Simulation summary

tetragonal UNCl(100) (space group P4/nmm, no. 129), 15.3-Å-thick slab
functional: PBEsol+SOC
remark: doubtful
work function φ: 3.1 eV

tetragonal WAs(110) (space group I41md, no. 109), 4.7-Å-thick slab
functional: PBEsol
work function φ: 4.8 eV

NbVMo2 (space group Fm-3m), (110) surface, 6.6 Å film
functional: HISS+SOC
work function φ: 4.8 eV

orthorhombic MnCoAlB2(010) (space group Amm2, no. 38), 10.1-Å-thick slab
functional: HSEsol
work function φ: 4.9 eV